Simulation summary

WAcN₃ (No. 76) by HSE06 → calculated minimum vertical gap between the valence and conduction bands 2.31 eV, calculated band gap including spin-orbit coupling 1.51 eV, crystal density 11.21 g/cm3, signed distance to the hull of all other phases (positive above) -49 meV per atom